r2SCAN+rVV10 predicts that tetragonal P42/nmc Hf0.5Zr0.5O2 co-doped with Sc on 3.12% of cation sites and F on 1.56% of anion sites (unstressed, disorder represented by a single Zr16Hf15ScO63F quasirandom cell) has an effective coordination number of Sc of 6.1, a mean bond length of Sc of 2.126 Å, an effective coordination number of Hf of 6.6, a mean bond length of Hf of 2.140 Å, an effective coordination number of Zr of 6.7 and a mean bond length of Zr of 2.154 Å.